- amorphous InZnO_x (In/Zn = 1/2), In atom (bonded to 5 O; 3.71 Å from the defect) at an O vacancy holding two H (charge 0; as two H on metals; the missing O was bonded to 2 In and 1 Zn; nearest metals Zn at 1.8 Å, In at 1.9 Å, In at 2.4 Å, In at 3.1 Å and Zn at 3.6 Å): HSE06 on r²SCAN geometries (remark: such values missed their lab check, which had only other elements; a learned potential made the glass) ¹¹⁵In NMR quadrupolar coupling parameter C_Q 156 MHz
- the reaction NbF5* → NbF4* + F* on Si-terminated NbSi2(10-12) precovered with 5.2 I per nm², 1.53 nm² cell: rev-vdW-DF2 (remark: this method missed its lab check on clean surfaces' barriers; the saddle is mainly another motion than the bond's breaking) activation barrier relative to the adsorbed reactant 0.42 eV
- fragmentation Ta(CH3O)5(NH3)(a) → Ta(CH3O)4(NH3)(a) + CH3O(a) on (10-11)-oriented ε-TaN with nitrogen termination: rev-vdW-DF2 (remark: the barrier may be too low, as DFT didn't follow the whole path) dTS(Ta-O), breaking bond 2.73 angstrom, abs(ν_imag) at the TS, rigid slab 30 1/cm, Bader charge on the adsorbate in the transition state (net) -0.56 e, change in forward activation energy on including zero-point energy -0.02 eV
- monoclinic HfO2 [P21/c], Lu on Hf's site next to Sn on Hf's site, charge +1, spin 1, about C1 symmetry, nucleus: Sn with 6 O at 2.00 to 2.14 Å, part of the defect, 4.49 Å from the atom with the most spin: HSE (remark: the isotropic part lacks core polarization) isotropic ¹¹⁹Sn hyperfine coupling constant A_iso 55.0 MHz, anisotropic part (A∥ − a)/2 of the ¹¹⁹Sn hyperfine interaction 3.25 MHz
- one F atom replacing one O atom in a-InGaZnO4 at a reduced density of 4.75 g/cm³: DD-PBE0 (remark: a learned potential made the glass; not checked against measurements) standard deviation over sites of the Fermi level, counted upwards from the conduction band minimum, at which the ion takes two electrons and parts into a neutral O vacancy and a distant ion (charge +1) 0.26 eV
- cubic BN (F-43m) containing 1.3×10²¹ cm⁻³ substitutional Sn on B sites (1.56% site fraction), periodic charge-neutral doping, pristine r2SCAN lattice constants, SOC not included: TASK on r²SCAN geometries (remark: not checked against measurements) host-core-aligned shift of the valence band maximum (VBM) with doping -0.013 eV, spectral weight retained by the valence band edge 97 %, fraction of the valence band edge state on tin 1.0 %, doping-induced conduction band edge shift (aligned at the host cores) -0.125 eV, band-unfolding weight of the CBM state 98 %, fraction of the conduction band edge state on tin 7.8 %
- hafnon (hafnium orthosilicate), N_O-Si_Hf pair, charge 0, spin 1/2, about Cs symmetry, nucleus: Si with 3 O at 1.63 to 1.64 Å and 1 N at 1.78 Å, 1.78 Å from the atom with the most spin: DD-PBE0 on HSE06 geometries (remark: the isotropic part lacks core polarization) A_iso(²⁹Si) 33.8 MHz, silicon-29 dipolar hyperfine coupling constant (A∥ − A_iso)/2 1.20 MHz
- baddeleyite (zirconium oxide), Ge_Zr-F_i pair, charge 0, spin 1/2, about C1 symmetry, nucleus: O with 3 Zr at 2.04 to 2.11 Å, 4.58 Å from the atom with the most spin: HSE (remark: a lower, rearranged state exists) oxygen-17 hyperfine interaction tensor eigenvalue closest to zero -1.37 MHz, ¹⁷O HFC principal value Aii (second largest in magnitude) -1.56 MHz, largest-magnitude principal value of the ¹⁷O hyperfine tensor -10.7 MHz, core spin-polarisation contribution to A_iso(¹⁷O) 2.47 MHz
- gas-phase reaction of Rh(CH2CHCH2)(CO)2 with SiHCl3 giving the oxidative-addition product RhH(CH2CHCH2)(SiCl3)(CO)2: r²SCAN-D4//ωB97X-D3(BJ) (remark: the same calculation in ωB97M-V missed its lab check on transition metals' reaction enthalpies; a species has a lower, rearranged form) heat of reaction ΔH at 298 K -45.6 kJ mol⁻¹
- the gas-phase protolysis Ru(CH2CHCH2)2(cod) + N2H4 → Ru(CH2CHCH2)(NH2NH)(cod) + CH3CHCH2, cod: 1,5-cyclooctadiene: transition-state theory with Eckart tunneling on ωB97M-V//ωB97X-D3(BJ) (remark: this method missed its lab check on rates; a far lower saddle may exist) log10 of the per-collision reaction probability at 100 °C in the high-pressure limit -19.4, log10 of the per-collision reaction probability at 200 °C in the high-pressure limit -16.5, log10 of the per-collision reaction probability at 300 °C in the high-pressure limit -14.6, log10 of the per-collision reaction probability at 400 °C in the high-pressure limit -13.2
- amorphous InGaO_x (In/Ga = 1/1), O atom (neighbours Ga at 1.84 Å (which has 4 O), Ga at 1.86 Å (4 O), In at 2.16 Å (5 O); 3.61 Å from the defect) at an O vacancy (charge +2; the missing O was bonded to 1 In and 2 Ga; nearest metals Ga at 1.8 Å, In at 1.9 Å, Ga at 2.9 Å, Ga at 3.2 Å and In at 3.7 Å): LAK ΔSCF on r²SCAN geometries (remark: not checked against measurements; a learned potential made the glass; without the cell's charged background, about 0.2 eV higher per unit of positive charge) XPS chemical shift ΔEb of the O 1s level relative to its mean in the defect-free film 0.58 eV
- zincblende gallium(III) phosphide [No. 216], Mg_Ga-Te_P pair, charge 0, atom: Ga with 3 P at 2.33 to 2.34 Å and 1 Te at 2.61 Å, 2.6 Å from the defect: HSE06 ΔSCF on r²SCAN geometries (remark: such values missed their lab check, which had only other elements; one k-point can split like atoms by about 0.3 eV) binding-energy shift of the Ga 2p photoemission peak from its position in the defect-free material 0.25 eV